Simulation summary

| Crystal | Space group | Case | Method | Average volume per atom [Å3/atom] |
|---|---|---|---|---|
| ordered InP0.25As0.75 | Pmm2, no. 25 | +1.2% biaxial strain in the (001) plane | DFT (PBEsol) | 27.8 |